First-principles data

zinc-blende BP (F-43m), Ta on B's site, with the pure elements as reservoirs / rev-vdW-DF2 with HSE06 band edges (remark: not converged with the cell's size; not checked against measurements) / formation energy with Fermi level in mid gap: 5.97 eV / most stable charge with Fermi level in mid gap: 0.00 e
monoclinic Al₃YN₄ (Cm, #8), nickel on the aluminum site (Ni_{Al}), ordered alloy, Wyckoff position 2a, coordinated by 4 N at an average distance of 1.96 Å, chemical potentials referenced to the elemental phases / rev-vdW-DF2 with HSE06 band edges (remark: not checked against measurements) / formation energy with Fermi level in mid gap: 4.79 eV / most stable charge with Fermi level in mid gap: -1 e